InGa2Bi3 (I-4m2) | HISS | computed band gap 0.0 eV
FrCsBaSrF₆ (F4̄3m) | PET-MAD-S 1.6 (machine-learned potential) (remark: doubtful: the cell and its end members may not have kept one structure) | energy of mixing from Fr2BaSrF6 and Cs2BaSrF6 in the Fm-3m structure -5.282 meV/atom